| Compound | Symmetry | System | Functional | Remark | Result |
|---|---|---|---|---|---|
| W | - | Sc at a substitutional site | DFT (PBEsol) | this method missed its lab check | isotropic principal value of the elastic dipole (positive if it expands the crystal) 4.1 eV |
| gaseous InMe2(OMe) | - | name: methoxodimethylindium | binary-encounter-Bethe (BEB) theory on Hartree-Fock orbitals with an ωB97M-V threshold | not checked against measurements | total electron-impact ionization cross section at 10 eV 0.140 Å²; total electron-impact ionization cross section at 12 eV 0.672 Å²; total electron-impact ionization cross section at 15 eV 1.80 Å²; total electron-impact ionization cross section at 20 eV 4.92 Å²; total electron-impact ionization cross section at 30 eV 9.33 Å²; total electron-impact ionization cross section at 50 eV 13.4 Å² |
| reaction Ni(tmeda)(C2H4)Cl* → Ni(tmeda)Cl* + C2H4* on Al/Ni-terminated NiAl(110) | - | tmeda: tetramethylethylenediamine | optB88-vdW//rev-vdW-DF2 | the same calculation in rev-vdW-DF2 missed its lab check; a bond is so stretched that an adsorbate may be little more than its pieces; only an estimate, as no saddle converged | activation barrier from the adsorbed reactant 0.08 eV |
| Si-CH3-terminated amorphous SiO2 (4.1 groups per nm²) | - | (cyclopentadienyl)tris(dimethylamido)hafnium adsorbed, cell footprint 1.45 nm² | transition-state theory on rev-vdW-DF2//r²SCAN+rVV10 | not checked against measurements; one patch of a glass that a learned potential made; the slab may have a lower form | Arrhenius activation energy of molecular desorption (250 °C) 0.59 eV; log10 of the rate constant of molecular desorption in s⁻¹ (150 °C) 11.6; log10 of the rate constant of molecular desorption in s⁻¹ (250 °C) 13.0 |
| H/Si(111) (initially one H atop each surface Si) with 7.8 × 10¹⁴ cm⁻² of the H replaced by Cl | - | recoil ejection of Cl from the surface, outermost Cl atom with 1 Cl-Si bond to the surface, recoil along the outward surface normal, 1.15 nm² cell, 0 K | r²SCAN+rVV10 on r²SCAN geometries | the same calculation in r2SCAN missed its lab check on differences between elements' cohesive energies | frozen-atom removal energy (to take neutral Cl far away with every atom frozen) 4.17 eV |
| pristine Cu(110) after an uptake of 2.8 Cl atoms nm⁻² | - | recoil ejection of Cl from the surface, primary knock-on atom Cl in the topmost position, 2 Cl–Cu bonds to the slab, directed along the normal toward vacuum, 0.72 nm² cell, 0 K | r²SCAN molecular dynamics | this method missed its lab check on differences between elements' cohesive energies | threshold recoil energy 3.91 eV; ratio of the threshold recoil energy to the frozen-atom removal energy 1.05 |
| reduced-density amorphous InGaZnO4 (ρ = 5.53 g cm⁻³) | - | O atom (bonded to 1 In, 1 Ga and 1 Zn at 1.81 to 2.12 Å), undefected host, quenched structure no. 6 | LAK on r²SCAN geometries | such values missed their lab check; a learned potential made the glass | quadrupole coupling C_Q of ¹⁷O 3.87 MHz |
| the gas-phase reaction LuCl3 → LuCl2 + Cl | - | - | PBE0-D3(BJ) | - | Lu-Cl distance to the leaving ligand in the reactant 2.390 Å; total Wiberg-Mayer bond order to the leaving ligand 0.98; relaxed force constant of the bond that breaks 206 N/m; Bader charge on the leaving ligand in the reactant -0.71 e; electronic dissociation energy to unrelaxed fragments 502 kJ/mol |
| bare Co(0001) | - | ordered monolayer of the carboxylic acid C7H6O2 (R-COOH → RCOO* + ½ H2, R = phenyl), 4.76 molecules per nm², 2 per cell | optB88-vdW on rev-vdW-DF2 geometries | this kind of calculation missed its lab check; such changes were mostly too negative; noisy by about 0.05 eV | change in work function on coating -1.71 eV |
| pristine C54-TiSi2(001) | - | reaction C4H10O3P* → C4H10O2P* + O* at a full inhibitor layer of butylphosphonic acid (bound by BuPO3H2 → PC4H10O3* + H*; 3.8 per nm²), cell footprint 1.57 nm² | rev-vdW-DF2//r²SCAN+rVV10 | r2SCAN+rVV10 missed its lab check on layers' densities and losses; a higher saddle may lie on the way; the slab has a lower form | activation barrier 1.50 eV |
| CHCHCHC(ads) on O-precovered Ru(0001) with an O areal density of 11.8 × 10^14 cm⁻² | - | 1.02 nm² of surface per periodic cell | rev-vdW-DF2 | - | shortest bond from adsorbate C to surface Ru 1.95 Å; longest C-C bond length within the adsorbate 1.44 Å; longest C-H bond length within the adsorbate 1.10 Å |
| monoclinic HfO2 | P21/c | B interstitial defect, charge 0, spin 1/2, about C1 symmetry, nucleus: Hf with 7 O at 2.04 to 2.24 Å, 3.22 Å from the atom with the most spin | r²SCAN on HSE06 geometries | hardly checked against measurements for such a metal; this charge is never the stable one; the orbital term is left out, and may be large; the isotropic part lacks core polarization | isotropic ¹⁷⁷Hf hyperfine coupling a 21.0 MHz; axial ¹⁷⁷Hf hyperfine coupling b (A∥ = a + 2b) 0.97 MHz |
| the gas-phase dissociative electron attachment e⁻ + MoO2Cl(OtBu) → MoO2(OtBu) + Cl⁻ | - | - | PBE0-D3(BJ)//ωB97X-D3(BJ) | not checked against measurements | thermochemical threshold energy at 0 K 0.79 eV |
| gas-phase reaction [AlH2(vinyl)]2 → 2 AlH2(vinyl) | - | - | ωB97M-V//PBE0-D3(BJ) | not checked against measurements | dissociation enthalpy at 298 K 128.2 kJ/mol; Gibbs energy of reaction at 298 K and 1 bar 76 kJ/mol; Gibbs energy of reaction at 500 K and 1 bar 37 kJ/mol; Gibbs energy of reaction at 700 K and 1 bar -2 kJ/mol |
| zinc-blende SiGe | - | Pd substitutional on Si, ordered-alloy cell, N↑ − N↓ equivalent to 0 μB with defect charge 0 and 1 μB with defect charge -1 | DD-r²SCAN + one-dimensional multiphonon theory with HSE06 coupling | the same atoms are lower as another defect; the spin is unsure; the carrier changes its orbital on the way; from an extrapolated curve; such values missed their lab check badly, and real capture can be far faster | direct multiphonon capture cross-section at 300 K (electron capture at charge 0) 1.6e-19 cm² |
| rutile TiO2 | P42/mnm | W on Ti's site, charge +1, spin 1/2, about D2h symmetry, nucleus: O with 3 Ti at 1.94 to 1.97 Å, 4.62 Å from the atom with the most spin, mean of 4 alike | HSE06 hybrid DFT | the sign means little, as η is near 1 | quadrupole coupling eQVzz/h of ¹⁷O 1.63 MHz; field-gradient asymmetry η 0.97 |
| CuAl2 | I4/mcm | S interstitial defect, most stable position, S coordination: 4 Al | r2SCAN meta-GGA | - | shortest S-Al distance 2.27 Å; distance of S from the nearest ideal Al site 1.81 Å |
| Ti2N | P42/mnm | W migration by the interstitial mechanism | r2SCAN meta-GGA | - | magnetic moment of W (at the transition state) 0.0 μB; relaxation volume (at the transition state) 13.3 Å³; shortest W-N distance (at the transition state) 2.08 Å; shortest W-Ti distance (at the transition state) 2.33 Å |
| C_S in free-standing monolayer 1T-SnS2 | - | - | rev-vdW-DF2 | a lower bound, as the guest's own compounds aren't counted; not checked against measurements | formation energy when neutral (Sn-rich, with C from graphite) 4.02 eV; formation energy when neutral (S-rich, with C from graphite) 4.58 eV |
| Mo | Im-3m | free-standing 0.67 nm thick (110) film, 3 atomic layers, with 7.1 H atoms/nm² adsorbed in an ordered layer on the top face | RPBE on rescaled r²SCAN geometries | this method missed its lab check on elements' work functions | work function (mean of the top and bottom faces) 4.47 eV |
| extra Cu atom in amorphous hydrogenated SiC (SiC:H) containing 42% H | - | defect charge -1, E_F at mid-gap, mean over cells (lowest-energy site in each) | DD-PBE0 on r²SCAN geometries | not checked against measurements; the glass is a bond-switching model | solution energy (against a free Cu atom) -1.22 eV |
| beta-Ga2O3 | - | Fe–H complex (Fe_Ga–H_i), charge +1, spin 5/2, on the Ga site with 6 O at a mean 2.00 Å, about Cs symmetry, nucleus: H with 1 O at 1.05 Å, part of the defect, 2.49 Å from the atom with the most spin | DD-PBE0 on HSE06 geometries | - | isotropic ¹H hyperfine coupling a -0.19 MHz; axial ¹H hyperfine coupling b (A∥ = a + 2b) 4.55 MHz; net spin on the atom (in its Voronoi cell) 0.002 electrons |
| C | Fd-3m | Ge on C's site next to a vacancy of C, net spin 1 μB at charge +1 and 2 μB at charge 0 | HISS | such values missed their lab check | relaxation energy (charge +1, from the geometry of charge 0) 0.07 eV; Huang Rhys factor (charge +1, from the geometry of charge 0) 1.2; effective phonon energy (charge +1, along the +1/0 configuration coordinate) 59 meV; relaxation energy (charge 0, from the geometry of charge +1) 0.08 eV; Huang Rhys factor (charge 0, from the geometry of charge +1) 1.2; effective phonon energy (charge 0, along the +1/0 configuration coordinate) 63 meV |
| bixbyite In2O3 | - | O monovacancy, charge +1, spin 1/2, about C1 symmetry, nucleus: In with 5 O at 2.10 to 2.18 Å, 4.12 Å from the atom with the most spin | DD-PBE0 on HSE06 geometries | probably depends on the cell's size | quadrupole coupling eQVzz/h of ¹¹⁵In 310 MHz; net spin on the atom (in its Voronoi cell) 0.066 electrons |